Simulation summary

PBEsol gives Si1 Zr2 (I4/mcm) a density of states within about 0.4 eV of the Fermi energy of 0.610 states/eV per atom.

r2SCAN+SOC gives a neutral Ge monovacancy in Ca2 Ge1 Si1 Zn2 (P-6m2) (24-atom supercell) a density of states within about 0.4 eV of the Fermi energy of 0.330 states/eV per atom.

SCAN+rVV10 predicts that C3 Ge1 Si1 (Cm) has a density of states within about 0.4 eV of the Fermi energy of 0.129 states/eV per atom.

r2SCAN predicts that Ga6 Sc1 Y2 (P-31m) has a density of states within about 0.4 eV of the Fermi energy of 0.434 states/eV per atom.